Calculated properties

S3Se3SnTi2, two-dimensional crystal
functional: rev-vdW-DF2
remark: doubtful
work function Φ: 5.79 eV

InGaBi2 (P-4m2), (001) surface, 4.7 Å film
functional: DFT-LDA
nearest-neighbor distance averaged over all atoms: 2.955 Å
distance between the top and bottom atomic planes of the slab: 3.609 Å
shortest nearest-neighbor distance: 2.955 Å

lithium alanate (No. 215), (110) face, 14.2 Å film
functional: AM05
conduction band minimum below the vacuum level: 3.20 eV

δ-molybdenum mononitride (No. 186), W_Mo defect (site 1 of 2), 1 in 16
functional: r2SCAN meta-GGA
remark: doubtful: it includes the strain energy of another functional's geometry
substitutional energy: 0.41 eV

barium monosilicide (No. 63), (001) face, 10.2 Å film
functional: revPBE+D3(BJ)
work function Φ: 2.37 eV

tin antimonide (No. 119), (100) face, 12.1 Å film
functional: optB88-vdW
computed bandgap: 0.00 eV
measured: bulk SnSb (phase not stated): band gap 0 eV (a metal, no gap)

CdCN2 (C2/m)
functional: DFT (PBEsol)
remark: doubtful
electron effective mass m*: 0.69 mₑ

FSbSe2Sr (No. 129), two-dimensional crystal, 1 layer
functional: PBE+D3(BJ)
ionization potential: 4.79 eV

WC-type molybdenum monophosphide, (11-20) face, 8.0 Å film
functional: DFT (PBEsol)
mean density of states in a window of roughly ±0.2 eV centred on E_F: 0.932 states/eV per atom

Ti4NbN5 (R-3m), neutral N vacancy (site 1 of 3), 40-atom cell
functional: r2SCAN meta-GGA
mean density of states in a window of roughly ±0.4 eV centred on E_F: 0.408 states/eV per atom

Mo5W2 (No. 166), (0001) face, 19.0 Å film
functional: EAM (force field)
specific surface energy: 2.73 J/m2

2H-tungsten(IV) selenide (No. 194), Br_Se defect, under +1% of biaxial strain in the (0001) plane, 6.25% Br
functional: DFT (PBE)
computed largest eigenvalue gap in the neighborhood of the Fermi level: 0.617 eV
computed HOMO-LUMO gap: 0.000 eV
measured: WSe2 (P63/mmc): band gap 1.2 eV (n-type)